Calculated properties

formula	symmetry	theory	cesium 5p occupation number per atom	normalized first moment of the occupied Cs 5p projected density of states about the VBM [eV]	chromium 3d occupation number per atom	normalized first moment of the occupied Cr 3d projected density of states about the VBM [eV]	iodine 5p occupation number per atom	normalized first moment of the occupied I 5p projected density of states about the VBM [eV]
rhombohedral Cs3Cr2I9	R-3c, #167	r2SCAN+U+rVV10	6.0	-7.57	4.7	-2.38	5.4	-1.61